Relaxed structures from a DFT study of a Si dangling bond (backed by two C and one N) near the interface of nitrided SiO2 on 4H-SiC(11-20)

They can include metastable forms and reference structures, such as a clean host or a free molecule. Learned potentials proposed many of the starting structures, and made any amorphous part.

A reaction's end (C68H5N12O61Si107, net moment 1 μB), relaxed in HSE06:
253
Lattice="10.6618 0 0 0 10.0772 0 0.2082 1.0451 27.3764" pbc="T T T"
Si 2.633 0.166 0.618
C 2.723 2.126 0.577
Si 8.012 0.401 0.745
Si 0.95 2.878 0.656
Si 9.954 5.384 0.699
Si 6.199 7.812 0.731
C 6.303 9.685 0.718
Si 6.262 2.848 0.801
Si 4.591 5.278 0.796
Si 0.939 7.838 0.791
N 7.848 2.147 0.928
N 0.875 4.639 0.868
N 6.212 4.598 0.913
N 4.629 7.029 0.923
N 10.016 7.131 0.917
N 1.007 9.6 0.868
C 0.041 2.123 2.144
C 8.935 4.663 2.134
C 3.621 9.653 2.138
Si 0.077 0.234 2.186
Si 5.377 0.258 2.215
Si 3.582 2.739 2.215
Si 8.911 2.772 2.191
C 3.582 4.636 2.231
Si 1.819 5.268 2.217
Si 7.165 5.278 2.212
C 1.88 7.148 2.231
C 7.21 7.165 2.163
Si 3.651 7.746 2.222
Si 8.984 7.794 2.195
C 8.965 9.696 2.166
C 5.345 2.14 2.259
Si 2.721 0.214 3.72
Si 8.071 0.244 3.743
C 2.693 2.112 3.734
Si 0.919 2.747 3.732
Si 9.824 5.279 3.734
Si 6.303 7.793 3.742
C 0.941 9.682 3.749
C 6.29 9.686 3.737
C 8.065 2.147 3.76
Si 6.273 2.762 3.773
C 0.936 4.64 3.756
C 6.287 4.656 3.767
Si 4.498 5.269 3.771
C 4.523 7.17 3.774
C 9.835 7.179 3.758
Si 0.961 7.789 3.763
Si 0.063 0.236 5.289
Si 5.397 0.235 5.279
C 0.051 2.129 5.279
C 5.383 2.13 5.294
Si 3.602 2.746 5.28
Si 8.941 2.758 5.298
C 3.607 4.636 5.294
C 8.942 4.647 5.276
Si 1.831 5.269 5.29
Si 7.169 5.279 5.296
C 1.847 7.166 5.29
C 7.181 7.173 5.279
Si 3.625 7.792 5.296
Si 8.954 7.796 5.292
C 3.618 9.681 5.267
C 8.949 9.685 5.282
C 2.72 2.129 6.821
C 8.051 2.134 6.832
Si 0.943 2.753 6.819
Si 6.275 2.757 6.827
C 0.946 4.641 6.823
C 6.279 4.647 6.828
Si 4.502 5.273 6.827
Si 9.835 5.276 6.818
C 4.511 7.169 6.828
C 9.843 7.17 6.821
Si 0.956 7.793 6.822
Si 6.286 7.796 6.815
C 0.952 9.682 6.826
C 6.283 9.683 6.813
Si 2.726 10.313 6.815
Si 8.059 10.318 6.822
C 1.849 7.167 8.346
C 7.179 7.172 8.343
Si 5.394 10.318 8.347
C 5.387 2.134 8.355
C 10.718 2.129 8.354
Si 3.612 2.756 8.362
Si 8.942 2.754 8.374
C 3.611 4.644 8.358
C 8.945 4.643 8.352
Si 1.836 5.273 8.356
Si 7.172 5.278 8.36
Si 3.622 7.795 8.36
Si 8.954 7.796 8.353
C 3.617 9.685 8.353
C 8.95 9.685 8.356
Si 0.063 10.314 8.368
C 2.719 2.131 9.903
C 8.056 2.138 9.918
Si 0.939 2.747 9.895
Si 6.281 2.76 9.889
C 0.944 4.639 9.89
C 6.278 4.649 9.891
Si 4.507 5.277 9.887
Si 9.827 5.274 9.891
C 4.521 7.175 9.894
C 9.85 7.168 9.877
Si 0.965 7.79 9.877
Si 6.295 7.8 9.876
C 0.955 9.675 9.911
C 6.287 9.687 9.873
Si 2.728 10.313 9.898
Si 8.065 10.324 9.895
C 5.388 2.147 11.416
C 10.718 2.107 11.416
Si 3.596 2.762 11.444
C 8.921 4.649 11.426
C 3.628 4.654 11.421
Si 1.846 5.269 11.415
Si 7.159 5.286 11.423
C 1.863 7.173 11.394
C 7.186 7.181 11.403
Si 3.639 7.798 11.432
Si 8.976 7.79 11.413
C 3.62 9.695 11.441
C 8.948 9.684 11.431
Si 5.406 10.323 11.399
Si 8.952 2.762 11.491
Si 10.726 10.3 11.46
Si 9.853 5.241 12.942
C 9.901 7.154 12.934
Si 1.002 7.778 12.944
C 6.299 9.685 12.936
C 2.662 2.148 13.014
C 7.998 2.098 13.043
Si 0.862 2.739 12.981
Si 6.251 2.768 12.969
C 0.956 4.64 12.957
C 6.273 4.66 13.009
Si 4.486 5.287 12.978
C 4.561 7.169 12.999
Si 6.325 7.795 12.953
Si 2.708 10.343 12.979
Si 8.079 10.284 12.996
C 0.962 9.663 13.059
N 2.024 7.112 14.218
N 10.639 1.961 14.346
N 5.224 2.143 14.251
Si 9.16 2.877 14.256
N 3.5 4.626 14.298
N 7.329 7.145 14.256
N 9.022 9.565 14.328
Si 5.347 10.456 14.338
Si 3.635 2.873 14.433
Si 1.893 5.379 14.38
Si 3.591 7.829 14.447
Si 8.95 7.807 14.398
Si 7.236 5.396 14.456
C 3.654 9.692 14.455
Si 10.615 10.294 14.547
C 8.985 4.713 14.564
H 3.144 10.05 15.358
O 6.34 10.113 15.566
O 0.924 5.171 15.704
O 9.656 7.138 15.731
O 6.438 4.957 15.803
Si 9.992 5.536 15.894
O 4.178 7.351 15.891
O 8.638 2.213 16.002
O 3.136 2.524 15.968
O 0.436 9.871 16.09
H 7.762 2.251 16.424
H 9.325 2.213 16.686
O 4.124 4.684 17.131
Si 6.373 10.024 17.142
Si 5.698 5.08 17.211
Si 3.322 3.307 17.38
O 9.569 5.081 17.398
Si 4.6 7.63 17.414
O 5.11 9.156 17.625
O 7.738 9.356 17.614
O 6.453 1.477 17.672
Si 0.505 9.974 17.712
O 5.784 6.586 17.774
O 0.297 1.467 18.083
O 1.894 3.532 18.073
O 6.386 4.018 18.221
O 1.923 9.51 18.33
O 3.368 7.386 18.425
O 4.222 2.475 18.456
O 10.052 9.154 18.568
Si 5.819 2.579 18.673
Si 0.915 2.65 19.004
Si 9.883 5.048 18.978
Si 8.505 9.282 19.024
O 0.449 6.045 19.334
O 10.303 3.548 19.415
Si 2.723 8.535 19.354
O 7.876 8.027 19.809
O 8.622 5.509 19.889
O 8.25 10.594 19.948
O 3.949 9.293 20.073
O 6.296 2.313 20.169
O 1.754 2.127 20.274
O 1.777 7.918 20.513
Si 0.657 6.793 20.758
Si 8.428 6.865 20.773
Si 7.191 1.219 20.959
O 9.893 7.405 21.231
Si 4.549 9.786 21.483
O 6.127 10.175 21.463
Si 2.318 1.826 21.749
O 3.716 1.042 21.813
O 1.027 5.721 21.915
O 7.461 6.619 22.029
O 8.034 1.997 22.098
O 1.161 0.958 22.483
O 2.629 3.157 22.62
O 4.305 8.604 22.552
O 9.674 4.127 22.66
Si 8.316 3.29 23.044
O 6.995 4.232 22.951
Si 0.177 5.16 23.18
Si 6.837 5.809 23.301
O 5.302 6.322 23.555
Si 4.936 7.895 23.854
O 10.182 6.368 23.995
O 6.391 8.534 24.072
Si 1.014 10.841 24.082
Si 2.318 3.389 24.196
O 1.209 4.542 24.244
O 10.128 10.729 24.449
O 1.898 9.588 24.541
O 8.569 2.779 24.561
O 7.694 5.995 24.669
O 1.647 2.059 24.814
O 7.555 10.521 25.022
O 3.598 3.741 25.099
Si 9.098 6.666 25.134
O 3.998 8.232 25.138
O 8.882 8.262 25.061
Si 8.884 1.335 25.204
Si 7.427 8.935 25.215
Si 2.842 9.177 25.786
Si 4.043 3.988 26.634
O 9.537 6.13 26.593
O 6.904 8.404 26.637
O 3.385 10.492 26.626
O 9.155 1.329 26.787
O 5.594 3.471 26.846
H 0.42 3.617 26.794
O 1.885 8.371 26.808
O 4.117 5.614 26.861
H 5.972 11.077 27.205

A reaction's end (C68H5N12O61Si107, net moment 1 μB), relaxed in HSE06:
253
Lattice="10.6618 0 0 0 10.0772 0 0.2082 1.0451 27.3764" pbc="T T T"
Si 2.634 0.168 0.614
C 2.724 2.129 0.58
Si 8.014 0.402 0.739
Si 0.951 2.881 0.654
Si 9.953 5.386 0.693
Si 6.2 7.814 0.727
C 6.303 9.688 0.716
Si 6.264 2.851 0.801
Si 4.592 5.282 0.798
Si 0.939 7.842 0.784
N 7.848 2.149 0.927
N 0.875 4.641 0.867
N 6.212 4.601 0.915
N 4.631 7.032 0.925
N 10.016 7.133 0.915
N 1.007 9.603 0.868
C 0.04 2.125 2.143
C 8.936 4.665 2.132
C 3.62 9.655 2.137
Si 0.077 0.236 2.183
Si 5.377 0.261 2.212
Si 3.582 2.741 2.214
Si 8.911 2.774 2.187
C 3.582 4.638 2.233
Si 1.819 5.27 2.214
Si 7.166 5.281 2.21
C 1.88 7.151 2.228
C 7.21 7.168 2.163
Si 3.651 7.749 2.219
Si 8.984 7.796 2.191
C 8.964 9.698 2.164
C 5.345 2.142 2.259
Si 2.721 0.215 3.716
Si 8.071 0.246 3.739
C 2.692 2.114 3.734
Si 0.918 2.749 3.728
Si 9.824 5.28 3.73
Si 6.302 7.795 3.738
C 0.941 9.684 3.747
C 6.289 9.687 3.735
C 8.064 2.148 3.758
Si 6.272 2.764 3.77
C 0.936 4.642 3.754
C 6.286 4.658 3.767
Si 4.497 5.271 3.769
C 4.522 7.172 3.774
C 9.835 7.181 3.756
Si 0.961 7.791 3.759
Si 0.062 0.237 5.286
Si 5.396 0.236 5.275
C 0.05 2.13 5.278
C 5.381 2.131 5.292
Si 3.601 2.747 5.278
Si 8.94 2.759 5.292
C 3.606 4.637 5.293
C 8.941 4.648 5.275
Si 1.83 5.27 5.287
Si 7.168 5.281 5.294
C 1.846 7.167 5.289
C 7.18 7.174 5.278
Si 3.624 7.794 5.294
Si 8.953 7.797 5.288
C 3.617 9.683 5.266
C 8.947 9.686 5.279
C 2.717 2.129 6.819
C 8.049 2.134 6.827
Si 0.942 2.754 6.815
Si 6.272 2.758 6.823
C 0.944 4.642 6.821
C 6.277 4.647 6.826
Si 4.5 5.274 6.824
Si 9.834 5.277 6.814
C 4.509 7.17 6.827
C 9.841 7.171 6.819
Si 0.955 7.794 6.819
Si 6.284 7.796 6.811
C 0.95 9.682 6.825
C 6.28 9.684 6.811
Si 2.724 10.314 6.812
Si 8.057 10.317 6.816
C 1.845 7.169 8.347
C 7.177 7.171 8.341
Si 8.952 7.794 8.349
Si 5.39 10.317 8.344
C 5.382 2.133 8.351
C 10.715 2.129 8.351
Si 3.607 2.755 8.359
Si 8.94 2.754 8.362
C 3.61 4.644 8.356
C 8.943 4.643 8.351
Si 1.835 5.275 8.352
Si 7.169 5.279 8.355
Si 3.62 7.795 8.359
C 3.614 9.685 8.352
C 8.948 9.683 8.352
Si 10.723 10.314 8.366
C 2.715 2.131 9.903
C 8.046 2.132 9.9
Si 0.936 2.749 9.89
Si 6.27 2.759 9.882
C 0.943 4.639 9.885
C 6.278 4.648 9.889
Si 4.504 5.278 9.886
Si 9.829 5.271 9.889
C 4.517 7.174 9.894
C 9.846 7.166 9.877
Si 0.961 7.791 9.879
Si 6.292 7.797 9.874
C 0.952 9.68 9.913
C 6.283 9.685 9.87
Si 2.727 10.312 9.898
Si 8.06 10.315 9.889
C 5.386 2.143 11.41
C 10.708 2.124 11.421
Si 8.925 2.741 11.448
Si 3.598 2.761 11.442
C 8.928 4.636 11.431
C 3.624 4.653 11.419
Si 1.839 5.265 11.412
Si 7.157 5.281 11.425
C 1.858 7.171 11.397
C 7.185 7.177 11.4
Si 3.638 7.795 11.436
Si 8.971 7.796 11.409
C 3.617 9.691 11.44
C 8.945 9.688 11.427
Si 5.404 10.319 11.399
Si 10.722 10.304 11.464
Si 9.851 5.28 12.936
C 9.898 7.163 12.932
Si 1.002 7.786 12.949
C 6.302 9.688 12.934
C 2.672 2.14 13.018
C 8.028 2.125 13.03
Si 0.897 2.716 12.983
Si 6.258 2.764 12.963
C 0.936 4.619 12.951
C 6.271 4.655 13.003
Si 4.486 5.285 12.977
C 4.562 7.168 13.001
Si 6.328 7.792 12.956
Si 2.707 10.332 12.982
Si 8.081 10.294 12.997
C 0.953 9.675 13.064
N 5.231 2.133 14.241
N 2.02 7.098 14.207
N 7.335 7.131 14.248
N 10.579 2.005 14.285
N 3.494 4.619 14.285
N 9.021 9.563 14.321
Si 5.345 10.444 14.345
Si 3.648 2.869 14.445
Si 1.886 5.366 14.38
Si 7.252 5.378 14.444
Si 8.948 7.808 14.407
Si 9.017 2.771 14.507
C 9.007 4.666 14.524
Si 3.587 7.819 14.458
C 3.648 9.683 14.454
Si 10.596 10.334 14.555
H 3.142 10.041 15.359
O 6.319 10.07 15.568
O 0.926 5.154 15.697
O 9.651 7.105 15.717
O 6.481 4.934 15.8
O 8.533 2.173 15.935
Si 9.992 5.499 15.896
O 4.149 7.329 15.901
O 3.152 2.524 15.975
O 0.444 9.93 16.077
H 7.675 2.37 16.312
O 4.148 4.687 17.086
Si 6.346 10.009 17.15
Si 5.724 5.064 17.204
Si 3.328 3.332 17.385
O 9.573 5.081 17.402
Si 4.6 7.599 17.424
O 5.086 9.126 17.62
O 7.711 9.347 17.62
O 6.338 1.44 17.693
O 5.812 6.575 17.745
Si 0.519 9.992 17.712
O 1.901 3.591 18.058
O 0.422 1.452 18.161
O 6.375 4.007 18.231
O 1.925 9.416 18.272
H 8.539 2.538 18.428
O 4.194 2.526 18.498
O 3.405 7.334 18.473
O 10.043 9.176 18.541
Si 5.798 2.572 18.694
Si 0.974 2.682 19.023
Si 9.898 5.047 18.981
Si 8.503 9.285 19.014
O 0.439 6.083 19.318
Si 2.726 8.509 19.349
O 10.376 3.582 19.467
O 7.89 8.014 19.794
O 8.633 5.497 19.897
O 8.246 10.573 19.969
O 3.925 9.315 20.069
O 6.28 2.303 20.19
O 1.843 2.194 20.29
O 1.781 7.919 20.526
Si 0.654 6.799 20.756
Si 8.433 6.861 20.768
Si 7.184 1.206 20.965
O 9.892 7.406 21.244
Si 4.545 9.777 21.481
O 6.125 10.154 21.465
Si 2.357 1.85 21.764
O 3.735 1.034 21.856
O 1.021 5.712 21.903
O 7.46 6.617 22.024
O 8.026 1.986 22.108
O 1.172 0.999 22.48
O 4.302 8.582 22.538
O 2.674 3.173 22.645
O 9.67 4.121 22.665
Si 8.31 3.284 23.042
O 6.992 4.228 22.95
Si 10.836 5.157 23.171
Si 6.838 5.806 23.294
O 5.304 6.316 23.56
Si 4.933 7.889 23.847
O 10.184 6.367 23.99
O 6.385 8.535 24.073
Si 1.019 10.86 24.074
Si 2.323 3.4 24.205
O 1.206 4.545 24.241
O 10.132 10.736 24.444
O 1.899 9.603 24.532
O 8.562 2.78 24.565
O 7.694 5.994 24.665
O 1.649 2.07 24.825
O 7.558 10.519 25.025
O 3.598 3.754 25.112
Si 9.099 6.664 25.125
O 3.994 8.234 25.132
O 8.882 8.261 25.059
Si 8.886 1.336 25.199
Si 7.427 8.933 25.21
Si 2.84 9.182 25.774
Si 4.045 3.995 26.64
O 9.537 6.132 26.59
O 6.906 8.404 26.636
O 3.385 10.493 26.625
O 9.158 1.33 26.784
O 5.594 3.474 26.849
H 0.421 3.618 26.793
O 1.883 8.378 26.801
O 4.117 5.619 26.867
H 5.973 11.078 27.202
